compound; system; functional; remark; ⁷³Ge isotropic HF parameter a [MHz]; b(⁷³Ge) (hyperfine tensor with A∥ = a + 2b) [MHz]
diamond-cubic Ge; Ga-vacancy complex, at the measured lattice, charge 0, spin 1/2, about Cs symmetry, nucleus: Ge with 3 Ge at 2.47 to 2.48 Å, with the most spin; DD-PBE0 on HSE06 geometries; "sensitive to the k-mesh; rough, as it's sensitive to the k-mesh; the isotropic part lacks core polarization"; -162; -13.2